First-principles data

Os_i in diamond cubic Si [No. 227] (charge 0, spin 1, about Td symmetry, nucleus: Os with 10 Si at 2.45 to 2.72 Å, part of the defect and with the most spin) was studied in r²SCAN on HSE06 geometries (remark: transition-metal guests' couplings missed their lab check; the orbital term is left out, and may be large; the isotropic part lacks core polarization; in a test radical the isotropic part was over 25% off the all-electron value), where its axial ¹⁸⁹Os hyperfine coupling b (A∥ = a + 2b) equals 0.00 MHz.